Q: What does r²SCAN give for triclinic BeH6Rb2Sr [P-1]?
A: The energy of formation is -0.41 eV per atom.

Q: What does r²SCAN give for tetragonal MgO4SiV [P4122]?
A: The energy of formation is -2.82 eV per atom.

Task: estimate the r²SCAN result for tetragonal Ga6Mn2P [P4/mmm].
Answer: energy of formation -0.04 eV per atom

Q: What does r2SCAN+rVV10 give for tetragonal PbS4W [I41/a]?
A: The energy of formation is -0.49 eV per atom.

Task: estimate the r2SCAN+rVV10 result for monoclinic Bi2Ge2Hg [P21/m].
Answer: energy of formation 0.05 eV per atom

Task: estimate the HSEsol result for TlCuFe2Se4 [P31].
Answer: energy of formation -0.40 eV per atom

Q: What does r²SCAN give for triclinic CoMnNaRbSe3 [P-1]?
A: The energy of formation is -0.96 eV per atom.

Task: estimate the r²SCAN result for tetragonal Ag2S4SiZn [I-4].
Answer: energy of formation -0.61 eV per atom